DFT results

Task: estimate the r²SCAN result for the point defect N(O) in beta-gallium oxide (charge state +2, 3-fold coordinated O site, C1 symmetry).
Answer: d(N–O) at the defect 1.366 angstrom and total magnetic moment (spin contribution) 1 Bohr magnetons

Task: estimate the HSE06 at r²SCAN's lattice result for Al on Hf's site next to N on O's site in monoclinic HfO2 [P21/c] (charge +3, at a 3-fold site of O, C1 symmetry).
Answer: shortest N–O bond length at the defect 1.292 angstrom and interatomic distance d_Al–O from the defect Al, averaged over 3 adjacent O atoms 1.844 angstrom